Compound & Symmetry & Theory & Result \\
\hline
Cu$_3$Mg$_2$Zn & P6$_3$/mmc, no. 194 & r²SCAN & n(Cu 3d) per atom summed over filled states 9.8; band center ε_3d − E$_F$ of occupied Cu states -3.18 eV; n(Zn 3d) per atom summed over filled states 10; band center ε_3d − E$_F$ of occupied Zn states -7.55 eV \\
TiSnNbO6 & P-31c & r²SCAN+U & L* 36; a* value 4; CIELAB b* -7; CIE 1976 a,b chroma 8 \\
Hf$_2$Te$_4$Ti & C2/m, no. 12 & r²SCAN+rVV10 & main component V$_{zz}$ of the EFG tensor at Hf -10.1 ×10²¹ V/m²; asymmetry parameter η of the Hf EFG tensor 0.16; magnitude of C$_Q$(Hf) 827 MHz; Hf NQR frequency ν$_{NQR}$ (highest line) 177 MHz; main component V$_{zz}$ of the EFG tensor at Ti -3.26 ×10²¹ V/m²; asymmetry parameter η of the Ti EFG tensor 0.07 \\
C$_3$Cr$_6$N & C2/m, no. 12 & r²SCAN & second-order elastic constant C$_{46}$ 25.3 GPa \\